Calculated properties

r2SCAN+rVV10 gives orthorhombic GaSI (space group Pca2_1, No. 29) a minimum optical phonon frequency at q = 0 of 34 cm⁻¹, a highest Γ-point phonon frequency including LO–TO splitting of 376 cm⁻¹ and an out-of-plane static relative permittivity εr of 5.98.
HSEsol gives Cu2Ga2Te3S (space group C2) a volume per atom of 24.3 Å³/atom.